## L12 TiPd3 (No. 221), under biaxial strain of -0.75% in the (111) plane
HISS results
⟨vF⟩: 3.351 10⁵ m/s
strain energy per atom: 2.115 meV atom⁻¹
average of the two in-plane principal stresses (tension taken as positive): -3.115 GPa